Simulation summary

PET-MAD-S 1.6 (machine-learned potential) gives Sn3SSe2 (space group Cmcm) a relative energy vs. I4/mmm ordering of -3.744 meV per atom.